When h-BN-like AlN with 4.17% B substitution on the cation sublattice, layers constrained to be planar (clamped to the wurtzite phase's (0001) plane at -3% biaxial strain, one quasi-random Al46B2N48 cell) is calculated with HSE06 on r²SCAN+rVV10 geometries (remark: not checked against measurements), the total energy relative to the wurtzite-structure film is 649.0 meV per formula unit.

When the reaction Mo(acac)3(g) + 3/4 NH3(g) → Mo(s) + 3 CH3CHO(g) + 21/8 C2H4(g) + 3/4 HCN(g) + 3 CO(g) (acac: acetylacetonate) is calculated with r²SCAN+rVV10//rev-vdW-DF2 (remark: this method missed its lab check, putting depositions too far uphill), the electronic contribution to the reaction energy is 10.24 eV, the ΔG_rxn (200 °C, each gas at 1 bar) is 3.47 eV, the ΔG_rxn (300 °C, each gas at 1 bar) is 2.21 eV and the ΔG_rxn (400 °C, each gas at 1 bar) is 0.97 eV.

When the MoCl4⁻ + O dissociation channel of electron attachment to an isolated MoOCl4 molecule is calculated with PBE0-D3(BJ)//ωB97X-D3(BJ) (remark: not checked against measurements), the thermochemical onset at 0 K is 1.75 eV.

We ran r²SCAN with semicore states on an O atom (bonded to 2 In and 1 Ga at 1.82 to 2.10 Å) in amorphous oxide of In and Ga in the atomic ratio 2:1 (defect-free, quenched sample 1) (remark: such values missed their lab check; a learned potential made the glass) and found that its ¹⁷O quadrupolar coupling constant C_Q is 4.06 MHz.

When a substrate-free ZrO2 film 5 cation layers thick, cut parallel to the (-111) plane of the monoclinic P21/c crystal (2×1 cell, bare) is calculated with one-shot HSE06 on r²SCAN+rVV10 orbitals and geometries (remark: not checked against measurements; the k-mesh can miss a band edge), the electron affinity from the bulk CBM, averaged over both surfaces is 2.58 eV.

We ran PBE0-D3(BJ)/SMD//B3LYP-D4 on the breaking of the germanium-germanium bond in Ge(OH)3-GeH3 (a molecular model of germanium) by the HF2⁻ ion in water (3 further explicit waters, etchant at 1 mol/L, associative path) (remark: this method missed its lab check) and found that its Gibbs energy ΔG of the post-reactive complex relative to the reactants at infinite separation (25 °C) is 9.6 kJ/mol.

When a shorted capacitor of tetragonal (P4mm) BaTiO3 (001) between SrO-ended SrRuO3(001) electrodes (17 cation planes thick, ending in TiO2, at -1% biaxial strain, cubic perovskite SrRuO3 strained to fit the film, abrupt single-domain model) is calculated with spin-polarized r²SCAN+rVV10 on geometries relaxed without spin (remark: the same calculation in r2SCAN+rVV10 missed its lab check; sensitive to spin; a band edge is near the Fermi level in r2SCAN+rVV10, so carriers may spill into the film; includes any change in the interface's bonding), the electron barrier change ΔΦn upon polarization switching (away from the electrode minus toward it) is 0.93 eV.

We ran PBEsol on rescaled r²SCAN geometries on a free-standing 0.83 nm thick (100) film of IrSi (Pnma) (9 atomic layers, both faces Si-terminated and cut 1.00 Å above the next Ir layer) and found that its DOS at EF is 0.547 states/(eV atom).

We ran transition-state theory on rev-vdW-DF2//r²SCAN+rVV10 (no better than guessing on published processes) on the initial uptake of bis(cyclopentadienyl)cobalt after the inhibitor aniline (100 Pa; a full layer wherever it stays) on bare Co(0001) versus amorphous SiO2 with 4.1 OH per nm² (precursor at 10 Pa) (remark: this method missed its lab check on sticking probabilities; first steps on ideal surfaces, not a film's selectivity; one patch of a glass that a learned potential made; the slab has a lower form; this approach missed its lab check on selectivity; uptake on Co(0001) may be too high) and found that its log10(R_Co(0001)/R_SiO2) for uptake at 150 °C is 6.1, its log10(R_Co(0001)/R_SiO2) for uptake at 250 °C is 3.8 and its log10(R_Co(0001)/R_SiO2) for uptake at 350 °C is 2.2.

When V_Al–V_Re complex in Al6Re (No. 63) is calculated with RPBE + transition-state theory with r²SCAN vibrations (remark: the same calculation in r2SCAN missed its lab check on diffusion in compounds; a lower path may exist; may depend on the cell's size), the log10 of the defect diffusion coefficient along the a axis in cm²/s at 300 °C is -30.4.

We ran r²SCAN ΔSCF on r²SCAN+rVV10 geometries on an O atom (bonded to C, and to Zn of the surface) of intact adsorbed acetic acid on clean amorphous InGaZnO4 (coverage 0.86 per nm²) (remark: not checked against measurements; one small patch, and a learned potential made the glass; at best metastable, as a reacted form is lower) and found that its EB(O 1s) − EB(O 1s, O bonded to C in AcOH gas) is -0.21 eV, its initial-state contribution to the oxygen 1s chemical shift from oxygen bonded to carbon in AcOH vapour is 1.41 eV and its screening term in ΔEB(O 1s) relative to C-bound O in AcOH(g) is -1.62 eV.

We ran DFT (r2SCAN) on polar orthorhombic (Pca21) Hf0.5Zr0.5O2 with S on 6.25% of the anion sites (stress-free, one quasi-random Hf16Zr16O60S4 cell) (remark: not checked against measurements) and found that its arithmetic mean of the Voigt and Reuss bulk moduli is 199 GPa and its polycrystalline shear modulus in the Hill approximation is 91 GPa.

We ran ωB97X-D3(BJ) on gaseous Cr(CO)5⁺ (doublet, cation of: pentacarbonylchromium) (remark: a ground state's spin is unsure) and found that its shortest distance from the central chromium atom to a ligand carbon atom is 1.972 Å, its largest Cr–C separation between centre and ligand is 1.996 Å, its smallest C–Cr–C bond angle is 85 deg and its maximum C-Cr-C angle is 177 deg.

We ran transition-state theory on r²SCAN+rVV10 on the reaction O-H* + AlMe3 → O-AlMe2* + CH4 (AlMe3 = trimethylaluminium) at a full inhibitor layer of aniline (bound by aniline + OH* → C6H6N* + H2O; 4.5 per nm²), less one molecule per cell, on amorphous Al2O3 with 7.2 OH/nm² (1.11 nm² cell, gas at 10 Pa) (remark: not checked against measurements; one patch of a glass that a learned potential made; the slab has a lower form; with estimated vibrations) and found that its log10 of the net rate per site in s⁻¹ at 150 °C, for this reaction in the absence of competing ones is -2.7, its log10 of the net rate per site in s⁻¹ at 250 °C, for this reaction in the absence of competing ones is -2.6 and its log10 of the net rate per site in s⁻¹ at 350 °C, for this reaction in the absence of competing ones is -2.6.

We ran ωB97M-V//r²SCAN+rVV10 with a CCSD(T) cluster correction on the reaction NH2* + BuSH → SBu* + NH3 (BuSH = butanethiol) on NH2-terminated α-cristobalite SiO2(101) (4.9 NH2/nm²) (1.63 nm² cell) (remark: not checked against measurements; the gaseous product is hardly bound there; the slab has a lower form; the surface is metastable, as it has a lower form) and found that its reaction energy to the adsorbed products, relative to the separated reactants is 0.15 eV.

We ran TASK on r²SCAN+rVV10 geometries on 2H-WSe2 (P63/mmc) substitutionally doped with niobium to 6.7×10²⁰ cm⁻³ (4.17% of the tungsten sites) (bulk layered crystal, periodic array of neutral dopants, at the undoped r2SCAN+rVV10 lattice, no spin-orbit coupling) (remark: the same calculation in HSE06 missed its lab check; the sampled k-points may miss some valleys) and found that its hole Drude effective mass is 0.851 m0 and its Drude plasma frequency is 1.04 eV.

When an O atom (of a hydroxyl; neighbours Ga at 1.92 Å (which has 4 O), Zn at 2.04 Å (4 O), In at 2.47 Å (6 O); H at 1.002 Å; 1.0 Å from the defect) at interstitial H (charge +1; as a hydroxyl; nearest metals Zn at 2.2 Å, Ga at 2.4 Å, In at 2.5 Å, In at 2.8 Å and In at 2.9 Å) in amorphous indium gallium zinc oxide with an atomic ratio of In:Ga:Zn = 5:1:3 is calculated with LAK ΔSCF on r²SCAN geometries (remark: a learned potential made the glass; without the cell's charged background, about 0.2 eV higher per unit of positive charge), the ΔEB(O 1s) with respect to the pristine-film O average is 1.58 eV.

When gaseous AsH2(SH) (name: (sulfanyl)arsine) is calculated with ωB97M-V//ωB97X-D3(BJ) (remark: not checked against measurements), the vertical IE is 9.68 eV, the adiabatic IP is 9.13 eV, the EA (adiabatic) is 0.29 eV and the anion VDE is 1.49 eV.

We ran PBE0-D3(BJ)//ωB97X-D3(BJ) on the gas-phase dissociative ionization e⁻ + PtMe3(OH) → PtMe2(OH) + CH3⁺ + 2 e⁻ (remark: not checked against measurements) and found that its thermochemical onset at 0 K is 12.03 eV.

We ran LAK on r²SCAN geometries on an In atom (bonded to 5 O; 3.59 Å from the defect) at an O vacancy holding one H (charge +1; as H on metal; the missing O was bonded to 4 In; nearest metals In at 2.0 Å, In at 2.3 Å, In at 2.5 Å, In at 2.7 Å and In at 3.6 Å) in amorphous In-Ga-Zn oxide (In:Ga:Zn = 2:1:1) (remark: such values missed their lab check, which had only other elements; a learned potential made the glass) and found that its ¹¹⁵In NQCC (C_Q) is 170 MHz.

We ran ωB97M-V/SMD//B3LYP-D4 with no outer waters on the aqueous conversion of [In(C2H4NO2)(H2O)4]²⁺ (octahedral, singlet, ligand bound by 1 amine N and 1 carboxyl O) to [In(C2H5NO2)(OH)(H2O)4]²⁺ (octahedral, singlet, ligand bound by 1 carboxyl O, protonated at amine N) (balanced by liquid water; ligand, in any protonation state: glycinate) (remark: not checked against measurements) and found that its Gibbs energy change under standard-state conditions at 25 °C is 16.0 kJ/mol.

We ran LAK on r²SCAN geometries on a Ga atom (neighbours O at 1.91, 1.92, 1.99 and 2.16 Å; nearest metal Ga at 2.98 Å; 2.01 Å from the defect) with the most spin in its sphere at an O vacancy holding one H (charge 0; as H on metal; the missing O was bonded to 3 Ga; nearest metals Ga at 1.9 Å, Ga at 2.0 Å, Ga at 2.4 Å, Ga at 3.4 Å and Ga at 3.6 Å) in amorphous Ga2O3 (remark: not checked against measurements; a learned potential made the glass; it may ionize in a larger cell; the isotropic part lacks core polarization; this form is never the stable one in HSE06) and found that its ⁶⁹Ga Fermi-contact hyperfine constant is 4550 MHz, its ⁶⁹Ga hyperfine tensor eigenvalue closest to zero is 4496 MHz, its intermediate-magnitude principal value of the ⁶⁹Ga hyperfine tensor is 4499 MHz and its largest-magnitude principal component of the gallium-69 hyperfine interaction is 4656 MHz.

When the Cd–Cd pair (neutral atoms, isolated) (lowest electronic state found) is calculated with scalar-relativistic r²SCAN, the splitting between the two lowest-energy electron configurations found (R = 0.4 Å) is 0.05 eV, the splitting between the two lowest-energy electron configurations found (R = 0.5 Å) is 0.43 eV, the splitting between the two lowest-energy electron configurations found (R = 0.6 Å) is 0.60 eV, the splitting between the two lowest-energy electron configurations found (R = 0.7 Å) is 0.92 eV, the splitting between the two lowest-energy electron configurations found (R = 0.9 Å) is 0.76 eV and the splitting between the two lowest-energy electron configurations found (R = 1 Å) is 0.08 eV.

We ran r²SCAN-D4/SMD//B3LYP-D4 on the aqueous cleavage of the Si-O bond of Si(CH3)2(OH)-OSiH3 (a cluster model of a low-k organosilicate) by HF2⁻ (3 further explicit waters, etchant at 1 mol/L, associative path) (remark: this method missed its lab check; the change with temperature is unreliable) and found that its decadic logarithm of the Eyring–Polanyi rate per bond in s⁻¹ at 80 °C with etchant at 1 mol dm⁻³ is 1.4.

When Ti-doped Pbcn HfO2 (6.25 cat.% Ti) (clamped to the polar phase's (111) plane at +2% biaxial strain, in its own lowest orientation, one quasi-random Hf30Ti2O64 cell) is calculated with DFT (r2SCAN) (remark: not checked against measurements), the total energy relative to the ferroelectric orthorhombic (Pca2_1) film is 2.5 meV per formula unit.

When a Ga atom (bonded to 4 O; 3.44 Å from the defect) at an O vacancy (charge +2; the missing O was bonded to 2 In and 2 Zn; nearest metals Zn at 2.2 Å, In at 2.4 Å, In at 2.5 Å, Zn at 2.7 Å and Ga at 3.4 Å) in amorphous indium gallium zinc oxide with an atomic ratio of In:Ga:Zn = 3:1:1 is calculated with HSE06 on r²SCAN geometries (remark: such values missed their lab check; a learned potential made the glass; the sign means little, as η is near 1), the ⁷¹Ga quadrupole coupling C_Q (eQV_zz/h) is -9.1 MHz.

When silver at a substitutional site in germanium (Ge) (net spin 0 μB at charge +1 and 1 μB at charge 0) is calculated with HISS (remark: the spin is unsure; a lower electronic state was found; such values missed their lab check), the Franck–Condon shift dFC in charge state +1, from the geometry of charge state 0 is 0.07 eV, the mean number of phonons emitted (Huang–Rhys factor) on relaxing in charge state +1 from the charge 0 geometry is 7.5, the effective vibrational energy ħΩ of the charge +1 state along the +1/0 configuration coordinate is 9 meV, the Franck–Condon shift dFC in charge state 0, from the geometry of charge state +1 is 0.09 eV, the mean number of phonons emitted (Huang–Rhys factor) on relaxing in charge state 0 from the charge +1 geometry is 12 and the effective vibrational energy ħΩ of the charge 0 state along the +1/0 configuration coordinate is 8 meV.

We ran transition-state theory on r²SCAN+rVV10 (no better than guessing on published processes) on the initial uptake of bis(ethylcyclopentadienyl)ruthenium after the inhibitor aniline (100 Pa; a full layer wherever it stays) on bare Ru(0001) versus methylated amorphous SiO2 (a model of SiOCH), with 2.8 Si-CH3 and 1.4 OH per nm² (precursor at 10 Pa) (remark: this method missed its lab check on sticking probabilities; first steps on ideal surfaces, not a film's selectivity; one patch of a glass that a learned potential made; the slab may have a lower form; this approach missed its lab check on selectivity; uptake on Ru(0001) may be too high; uptake on SiOCH is rough) and found that its log10(R_Ru(0001)/R_SiOCH) for uptake at 250 °C is 18.6 and its log10(R_Ru(0001)/R_SiOCH) for uptake at 350 °C is 15.6.

When the gas-phase ion-pair formation e⁻ + BH(OMe) → BH⁻ + OCH3⁺ (rearranged) + e⁻ is calculated with CCSD(T)//ωB97X-D3(BJ) (remark: not checked against measurements), the thermochemical onset at 0 K is 12.03 eV.

We ran B2GP-PLYP-D3(BJ)//ωB97X-D3(BJ) on the gas-phase dissociative ionization e⁻ + Mo(C6H6)(CO)3 → Mo(CO)3⁺ + C6H6 + 2 e⁻ (remark: not checked against measurements) and found that its thermochemical onset at 0 K is 11.12 eV.

We ran rev-vdW-DF2 on the reaction MoO2I2* → MoO2I* + I* on Si-terminated tetragonal MoSi2(112) (remark: the barrier may be too low, as DFT didn't follow the whole path) and found that its dTS(Mo-I), breaking bond is 3.39 Å, its absolute value of the transition-state imaginary frequency, frozen slab is 30 1/cm, its net Bader charge of the adsorbate at the transition state is -2.55 e and its ZPE correction to the forward barrier is -0.01 eV.

We ran r²SCAN+rVV10 on a substrate-free HfO2 film 6 cation layers thick, cut parallel to the (100) plane of the monoclinic P21/c crystal (with 1 NH3 taken up on each face per 27 Å² cell) (remark: the same calculation in HSE06 missed its lab check; sensitive to the arrangement of H; the k-mesh can miss a band edge) and found that its depth of the bulk valence band maximum below the average of the two surface vacuum levels is 5.85 eV.